InBN2 [P-4m2, No. 115] was studied in BLYP (remark: doubtful: it includes the strain energy of another functional's geometry), where its ΔHf equals -0.02 eV/atom. Within LDA, ZrPbPtS6 [P3m1, No. 156] (remark: doubtful: it includes the strain energy of another functional's geometry) is found to have a ΔHf of -0.76 eV/atom. Within vdW-DF-cx, TaTiAu8 [Cmmm] is found to have a DOS within ~0.2 eV of EF of 0.541 states/eV per atom. Within LDA, Hf3S4Se2 [P3m1, No. 156] is found to have a theoretical minimum direct energy gap of 1.237 eV. Na3VO4 [P-43m, No. 215] was studied in vdW-DF, where its bulk modulus K equals 46 GPa. MgZn7S4O4 [Cm] was studied in HSE06, where its theoretical bandgap energy equals 2.39 eV. InAlSb2 [P-4m2] (+1.6% biaxial strain in the (001) plane, other dimensions held) was studied in DD-RSH-CAM (remark: doubtful: the k-mesh, or the interpolation on it, may be too coarse), where its theoretical bandgap energy equals 0.85 eV. Within PET-MAD-S 1.6+D3(BJ) (machine-learned potential), FrRbAg2TeSe [C2/m] is found to have a polycrystalline transverse sound velocity of 1.522 km s⁻¹ and a Debye temperature from elastic constants of 156.8 K. Within HISS, Pt3Ag2Cu [P-3m1] is found to have a theoretical bandgap energy of 0.00 eV. ScY2AlN4 [P2/m, No. 10] was studied in PBEsol, where its ΔHf equals -1.63 eV/atom. Within r²SCAN, ScRhPtZn [F-43m, No. 216] is found to have a DOS within ~0.2 eV of EF of 0.445 states/eV per atom, a mean Fermi speed of 3.943 10⁵ m/s, a Drude plasma energy ħω_p averaged over directions of 4.003 eV and an orientation-averaged ρλ product of 16.25 10⁻¹⁶ Ω m². Within r²SCAN, NaAuF4 [I4/mcm, No. 140] (remark: without LO-TO splitting) is found to have a highest Γ-point phonon frequency of 580 1/cm. Within r2SCAN+rVV10, Ga3B2As5 [I-4m2, No. 119] is found to have a V/N of 18.7 Å³/atom. Within HSE06, V2Ru [P4/mmm, No. 123] is found to have a V/N of 13.0 Å³/atom. Sr2PtAgN [P4/mmm] was studied in r²SCAN (remark: doubtful), where its Drude plasma energy ħω_p averaged over directions equals 3.862 eV and its c-axis Drude plasma frequency equals 4.941 eV. TaAu [P4/mmm, No. 123] (superlattice with 3/3 periodicity) was studied in WC, where its DOS within ~0.4 eV of EF equals 0.584 states/eV per atom. Within PBEsol, AuZn2 [C2/m, No. 12] is found to have a DOS within ~0.4 eV of EF of 0.244 states/eV per atom and a maximum zone-centre vibrational frequency of the computational cell of 202.0 1/cm. Within LDA, BaMg2AgAu [I4mm, No. 107] is found to have a DOS within ~0.2 eV of EF of 0.492 states/eV per atom. Y2InCu3O6 [C2/m, No. 12] (pressurized to 12 GPa) was studied in r²SCAN, where its static dielectric constant κ equals 9.3. Within HSE06, Ti2MoSi [Ama2, No. 40] is found to have a ΔHf of -0.49 eV/atom. Cu3NCl2I [Pm] was studied in PBEsol+SOC, where its DOS within ~0.2 eV of EF equals 0.719 states/eV per atom, its largest local magnetic moment (spin contribution) equals 0.261 μB and its magnitude of the largest atomic orbital magnetic moment equals 0.036 μB. Within LDA, HgMg3SeTe3 [P3m1, No. 156] (remark: doubtful: it includes the strain energy of another functional's geometry) is found to have a ΔHf of -0.72 eV/atom. Within GFN1-xTB (tight binding), ordered Ga0.4Al0.6As [Cm, No. 8] (under uniaxial strain of -0.8% in the [100] direction) is found to have a V/N of 22.5 Å³/atom. Zr5Ta [P-62m, No. 189] was studied in EAM (force field), where its V/N equals 22.4 Å³/atom.